DFT-PBEsol predicts that substitutional W on Co sites at the Σ11 (113)[1-10] symmetric tilt grain boundary of fluorite-type CoSi2 (A = 0.94 nm² per solute) (remark: not checked against measurements) has a segregation energy from a substitutional site in bulk CoSi2 (negative if bound) (most stable site) of -1.72 eV.